DFT results

Sr$_{2}$BiAlS$_{5}$ (Cmc2$_{1}$), p-type conduction
functional: r²SCAN + SOC
Seebeck coefficient at 600 K (doping 1e+18 per cm³): 693 μV/K
Seebeck coefficient at 600 K (doping 1e+19 per cm³): 495 μV/K
Seebeck coefficient at 600 K (doping 1e+20 per cm³): 299 μV/K
Seebeck coefficient at 600 K (doping 1e+21 per cm³): 115 μV/K

Y$_{2}$CoPdO$_{6}$ (P2$_{1}$/c)
functional: r²SCAN+U
mean on site force constant (Y): 203 N/m
mean on site force constant (Co): 202 N/m
mean on site force constant (Pd): 574 N/m
mean on site force constant (O): 184 N/m

GdMnGe$_{2}$O$_{7}$ (Cmme)
functional: r²SCAN+U
nearest neighbours (Ge–O): 1.73 Å
nearest neighbours (Mn–O): 1.92 Å
nearest neighbours (Gd–O): 2.36 Å

Fe3O2(PO4)2 (P21/c), at 300 K
functional: r²SCAN+U
median free path (heat carriers): 23 nm
median speed (heat carriers): 3.2 km/s
median lifetime (heat carriers): 6.9 ps

Ba$_{2}$Ni$_{7}$F$_{18}$ (P-1), 300 K
functional: r²SCAN+U
lattice thermal conductivity: 3.0 W/(m K)
isotopically pure lattice thermal conductivity: 3.0 W/(m K)
lattice thermal conductivity in 100 nm grains: 2.3 W/(m K)
lattice thermal diffusivity: 1.1 mm²/s
isochoric heat capacity: 2.87 MJ/(m³ K)
heat capacity weighted anharmonic linewidth percent of frequency: 2.1

NbP$_{2}$O$_{7}$ (P2$_{1}$), 600 K
functional: DFT (r2SCAN)
lattice thermal conductivity within one 100 nm grain (a): 1.5 W/(m K)
lattice thermal conductivity within one 100 nm grain (b): 1.2 W/(m K)
lattice thermal conductivity within one 100 nm grain (c): 1.3 W/(m K)

BaCaMn$_{2}$O$_{5}$ (P4/mmm), 600 K
functional: r²SCAN+U
median free path (heat carriers): 8.0 nm
median speed (heat carriers): 3.3 km/s
median lifetime (heat carriers): 2.9 ps

TaNb$_{2}$Mo$_{3}$ (P4/mmm)
functional: DFT (r2SCAN)
plasma energy (a): 8.1 eV
plasma energy (c): 7.4 eV

SrLaGa$_{3}$O$_{7}$ (Cmm2)
functional: DFT (r2SCAN)
electronic permittivity: 3.42
ionic permittivity: 8.64
refractive index: 1.85
birefringence: 0.042
reflectance below the gap: 0.089
electronic polarisability: 18.4 Å³ per formula unit
observed: SrLaGa3O7 (melilite, P-421m): refractive index = 1.82 (single crystal, at 633 nm, Pr-doped)

ordered PtSe$_{0.5}$S$_{0.5}$ (P-4m2)
functional: r²SCAN + SOC
remark: The undoped crystal's own electrons and holes change the coefficient by 10 μV/K or more up to 10¹⁹ per cm³ at 600 K and up to 10²⁰ at 900 K, and the second set's often at heavier doping and lower temperature too. Those values hang on the gap, and on giving electrons and holes the same relaxation time. r2SCAN usually makes a gap too narrow. HSE06 gives these bands a gap of 1.38 eV
undoped conductivity over relaxation time (a, 300 K): 0.00033 ×10¹⁸ per Ω m s
undoped conductivity over relaxation time (a, 600 K): 0.081 ×10¹⁸ per Ω m s
undoped conductivity over relaxation time (a, 900 K): 0.72 ×10¹⁸ per Ω m s
undoped conductivity over relaxation time (c, 300 K): 0.00020 ×10¹⁸ per Ω m s
undoped conductivity over relaxation time (c, 600 K): 0.070 ×10¹⁸ per Ω m s
undoped conductivity over relaxation time (c, 900 K): 0.71 ×10¹⁸ per Ω m s

InAsTe$_{3}$ (P2$_{1}$/m), conduction electrons
functional: r²SCAN + SOC
remark: The undoped crystal's own electrons and holes change the coefficient by 10 μV/K or more up to 10¹⁹ per cm³ at 300 K, up to 10²⁰ at 600 K and up to 10²⁰ at 900 K, and the second set's often at heavier doping and lower temperature too. Those values, of which some even have their sign reversed, hang on the overlap, and on giving electrons and holes the same relaxation time. r2SCAN can close a real gap. HSE06 gives these bands a gap of 0.09 eV
highest power factor over relaxation time (300 K): 8.4 ×10¹⁰ W/(m K² s)
highest power factor over relaxation time (600 K): 28 ×10¹⁰ W/(m K² s)
highest power factor over relaxation time (900 K): 50 ×10¹⁰ W/(m K² s)

AgAlP$_{2}$S$_{6}$ (C2)
functional: r²SCAN and r²SCAN+rVV10
electronic permittivity: 6.07
ionic permittivity: 3.83
refractive index: 2.46
birefringence: 0.583
reflectance below the gap: 0.179
electronic polarisability: 30.5 Å³ per formula unit

RhSbSe$_{4}$ (C2/m)
functional: r²SCAN and r²SCAN+rVV10
electronic permittivity: 13.5
ionic permittivity: 4.33
refractive index: 3.68
birefringence: 0.760
reflectance below the gap: 0.328
electronic polarisability: 27.3 Å³ per formula unit

Ru2SeS3 (P21)
functional: DFT (r2SCAN)
highest polar longitudinal frequency: 413 cm-1

MgGa2SiN4 (I-42m)
functional: DFT (r2SCAN)
strongest Raman line: 595 cm-1
strongest Raman line percent of area: 36
strongest Raman line efficiency: 37 ×10⁻⁹ per cm per sr
total Raman efficiency: 100 ×10⁻⁹ per cm per sr
mean electronic permittivity: 4.78

CaNiIn$_{2}$ (Cmcm)
functional: DFT (r2SCAN)
electron phonon coupling lambda: 0.28
three lowest branches share of lambda: 26 %
superconducting temperature: 0.00 K
superconducting temperature anisotropic: 0.00 K
Sommerfeld coefficient with phonon enhancement: 5.5 mJ/(K² mol of formula units)
states of both spins at Fermi level: 0.46 per eV per atom